Simulation summary

Calculations on orthorhombic Li2S2O7 (Pnma) with r²SCAN yield a bulk modulus B0 of 39 GPa.

Calculations on monoclinic Ca3Pd4Ga2 (C2/m) with r²SCAN yield an unscreened Drude plasma energy of 4.69 eV, a minimum unscreened ħω_p over polarizations of 2.82 eV, an energy of the lowest plasmon mode of 10.90 eV, a plasmonic quality factor −ε1/ε2 at 633 nm of 0.89, a fraction of incident sunlight absorbed by an opaque specimen of 35 % and a visible transmittance T_vis at a film thickness of 10 nm of 46 %.

Calculations on tetragonal Ac3Cu2AmO8 (P4mm) with r²SCAN yield a mean atomic volume of 15 Å^3/atom.

With r²SCAN, we obtain for monoclinic Ca2Mg(BO3)2 (C2/m) an elastic constant C11 of 262 GPa, an elastic constant C12 of 72.3 GPa, an elastic constant C13 of 75.5 GPa, an elastic constant C22 of 304 GPa, an elastic constant C23 of 50.9 GPa and an elastic constant C33 of 179 GPa.

With r²SCAN, we obtain for orthorhombic SrPd2Ga5 (Immm) a nearest-neighbour bond length d(Pd–Ga) of 2.41 Å and a nearest-neighbour bond length d(Sr–Pd) of 3.35 Å.

Calculations on tetragonal Sc2ZrNi2 (P4/mbm) with r²SCAN yield an absorption cross section per unit volume of a small sphere in water from 400 to 700 nm of 14 μm²/μm³ and an absorption cross section per unit volume of a small sphere in water from 700 to 1350 nm of 5.3 μm²/μm³.

Calculations on Mg2In2Sn (C2/c) with r²SCAN yield an electron occupation of the 5p subshell per tin atom of 3.3 and an occupied Sn 5p band centre relative to EF of -2.82 eV.

With r²SCAN, we obtain for cubic MgNi10P3 (Fm-3m) a partial DOS of Ni 3d states at EF per eV and Ni atom of 0.56 and a partial DOS of P 3p states at EF per eV and P atom of 0.23.

With r2SCAN shifted to the HSE06 gap, we obtain for monoclinic KMo2S4 (P2) a static index of refraction (electronic only) of 3.38, a high-frequency dielectric constant ε∞ of 11.4, an optical constant n at 589 nm of 3.07, a long-wavelength birefringence of 1.563, an optical anisotropy Δn (589 nm) of 0.715 and a photon energy hν at the 1 per micron onset of direct absorption of 1.14 eV.

Calculations on Li2PdRhF8 (Cmmm) with r²SCAN yield a me* along a of 0.77 m_e, a me* along c of 2.9 m_e and an electron effective mass along b of 36 m_e.

With r2SCAN+rVV10, we obtain for rhombohedral CsPbSeF (R-3m) an in-plane (ab) electron effective mass of 0.81 m_e.

With r2SCAN shifted to the HSE06 gap, we obtain for Y2TeO6 (P321) a photon energy hν at the 1 per micron onset of direct absorption of 5.60 eV, a calculated blueshift of the absorption onset from the bandgap of 0.40 eV, a photon energy hν at the 10 per micron onset of direct absorption of 6.07 eV, a 589 nm absorption coefficient due to k-conserving transitions of 0.00 per μm and an ideal solar conversion efficiency of a 0.5 micron thick PV cell without phonon-assisted absorption of 0.0 %.

With r²SCAN, we obtain for hexagonal Zr5GaSi3 (P63/mcm) a calculated energy gap of 0.0 eV.

With r²SCAN, we obtain for Ga2GeO4F2 (Pnma) a Vzz(Ga) of -2.23 ×10²¹ V/m², a Ga-site field-gradient asymmetry parameter of 0.24, an absolute value of eQV_zz/h at the gallium nucleus of 9.20 MHz, a highest-frequency Ga NQR line of 4.65 MHz, a Vzz(Ge) of -1.20 ×10²¹ V/m² and a Ge-site field-gradient asymmetry parameter of 0.85.

Calculations on Sc3Zr2Ag3 (Immm) with r²SCAN yield a D(EF) of 0.96 per eV per atom.

Calculations on tetragonal Zr4ZnAl (I422) with r²SCAN yield a real relative permittivity (n² − k²) at 633 nm of -1.1 and an absorptive part ε2 of the complex permittivity for 633 nm light of 26.

Calculations on orthorhombic ZrRhB4 (Pbam) with r²SCAN yield an interband imaginary permittivity ε″ at 0.5 eV of 68, an interband imaginary permittivity ε″ at 0.75 eV of 51, an interband imaginary permittivity ε″ at 1 eV of 33, an interband imaginary permittivity ε″ at 1.25 eV of 29, an interband imaginary permittivity ε″ at 1.5 eV of 21 and an interband imaginary permittivity ε″ at 2 eV of 17.

With r²SCAN, we obtain for Y5Co2Rh (I4/mcm) a formation energy per atom of -0.3 eV atom⁻¹.

Calculations on triclinic C20H16ClNO (P-1) with r2SCAN+rVV10 shifted to the HSE06 gap yield a static index of refraction (electronic only) of 1.85, a high-frequency dielectric constant ε∞ of 3.43, an optical constant n at 589 nm of 1.92, a long-wavelength birefringence of 0.262, an optical anisotropy Δn (589 nm) of 0.301 and a photon energy hν at the 1 per micron onset of direct absorption of 2.73 eV.

Calculations on Ba3P2Se8 (P21/c) with r2SCAN+SOC yield a valence-band spin splitting of 0.00 meV, a valence-band spin-splitting constant of 0.00 eV Å, a conduction-band spin splitting of 0.00 meV and a spin-splitting coefficient α for conduction electrons of 0.00 eV Å.

Calculations on tetragonal Sr2Ca2BiSbO (I4mm) with r2SCAN+rVV10 yield a shear modulus of 34.6 GPa, an E-modulus of 84.0 GPa, a Poisson ratio of 0.21, a theoretical density of 5.13 g cm⁻³, a hydrostatic bulk modulus of 48.7 GPa and a universal anisotropy index A^U of 0.28.

With HSE, we obtain for monoclinic BaMgB2O5 (P21/c) a calculated direct gap Eg^dir of 6.46 eV and a calculated E_gap with SO coupling of 6.46 eV.

Calculations on monoclinic AgGaP2S6 (C2) with r2SCAN+SOC yield a valence-band spin splitting of 0.00 meV and a conduction-band spin splitting of 0.00 meV.

With r²SCAN, we obtain for tetragonal Ta2Mo (I4/mmm) a bulk modulus B0 of 223 GPa.

With r²SCAN, we obtain for trigonal NaLiTa2Se4 (P-3m1) a VB1–VB2 splitting of 0.61 eV.

Calculations on orthorhombic KBa2BiO5 (Immm) with r2SCAN shifted to the HSE06 gap yield a static index of refraction (electronic only) of 1.95, a high-frequency dielectric constant ε∞ of 3.81, an optical constant n at 589 nm of 2.02, a long-wavelength birefringence of 0.066, an optical anisotropy Δn (589 nm) of 0.078 and an Abbe's number of 17.

Calculations on HoRh3Si2 (P6/mmm) with r²SCAN yield a shear modulus of 111 GPa, an E-modulus of 280 GPa, a Poisson ratio of 0.26, a theoretical density of 9.31 g cm⁻³, a hydrostatic bulk modulus of 192 GPa and a universal anisotropy index A^U of 0.08.

With r2SCAN+rVV10, we obtain for monoclinic C2H7NO2S (P21/c) a m*h,b of 1.8 m_e, a hole eff. mass (12° from a) of 7.9 m_e and a mh* (12° from c*) of 32 m_e.

Calculations on La6GaSn (P4/mmm) with r²SCAN yield an electron occupation of the 5d subshell per lanthanum atom of 2.3, an occupied La 5d band centre relative to EF of -1.16 eV, an electron occupation of the 4f subshell per lanthanum atom of 0.1, an occupied La 4f band centre relative to EF of -0.84 eV, an electron occupation of the 4s subshell per gallium atom of 1.2 and an occupied Ga 4s band centre relative to EF of -5.63 eV.

With r²SCAN, we obtain for Ti2InC MAX phase (remark: metallic, and in good metals electrons carry most of the heat) an electronic thermal conductivity LσT at room temperature (Wiedemann–Franz) of 62 W m-1 K-1, a B/G of 1.30, a longitudinal sound velocity of 6.74 km/s, a shear wave velocity of 4.15 km/s, a Debye-averaged speed of sound of 4.58 km/s, a Debye temperature TD of 553 K and a κ_min of 1.4 W m-1 K-1.

With r²SCAN, we obtain for tetragonal HfGa (I41/amd) an absolute value of eQV_zz/h at the gallium nucleus of 11.1 MHz and a highest-frequency Ga NQR line of 6.16 MHz.

With r2SCAN+rVV10, we obtain for BiAlS (C2/m) a mean atomic volume of 28 Å^3/atom.